{"compound": "HgGa2TeS3", "space_group": "P1", "method": "r²SCAN+rVV10", "energy offset between the first and second valence bands [eV]": 0.17}
{"compound": "TlAcTeO6", "space_group": "P-31c", "method": "r2SCAN", "average Tl Bader charge [e]": 1.66, "average Ac Bader charge [e]": 2.43, "average Te Bader charge [e]": 3.42, "average O Bader charge [e]": -1.25}